Task: estimate the DFT (LDA) result for tetragonal Bi2SnInNi2 (space group P42/mcm, no. 132) (remark: doubtful: it includes the strain energy of another functional's geometry).
Answer: energy of mixing from Ni2InSn3 and Ni2InBi3 in the P42/mcm structure 23.61 meV/atom